Simulation summary

SiH2N(CH3)2(a) → N(CH3)2(a) + SiH2(a) on the molybdenum (110) surface / rev-vdW-DF2 (remark: not checked against measurements) / reaction energy (each species adsorbed separately) -0.29 eV
dissociation of adsorbed SiH3Br into SiH3* and Br* on Si-terminated t-WSi2(112) (tetragonal) / optB88-vdW//rev-vdW-DF2 (remark: not checked against measurements) / reaction energy (each species adsorbed separately) -1.29 eV
cleavage of bromine from surface-bound MoO2Br2, with MoO2Br and Br both staying adsorbed, on Mo3Si(110) terminated by silicon / rev-vdW-DF2 (remark: this method puts whole depositions too far uphill) / reaction energy (each species adsorbed separately) 0.05 eV
amorphous SiBCN with 8% H (modelled as Si28B24N54C8H10), reaction B-C + HF → B-F + H-C of one molecule with one B-C bond, at one 1.55 Å bond picked for a low transition state, with the attacked B bonded to 2 N and 1 C, and the leaving C to 3 B and 1 Si at angles of 93°, 99° and 105° to the bond / PBE0-D3(BJ) on r2SCAN+rVV10 geometries (remark: the same calculation in r2SCAN+rVV10 missed its lab check on reaction energies; the glass is a bond-switching model; this glass's gap and easiest reactions may be those of defects) / reaction energy (from the free gas and the empty glass, negative if favourable) -0.44 eV